DFT results

* a free-standing (011) film of 8 cation layers cut from polar orthorhombic (Pca21) HfO2, polar axis c, with 3 H2O taken up on each face per 37 Å² cell: r2SCAN+rVV10 (remark: not checked against measurements) mean bond length of H2O bound to 1 cation (at the polarization's negative face) 2.31 Å, mean Bader charge of H2O bound to 1 cation (at the polarization's negative face) 0.02 e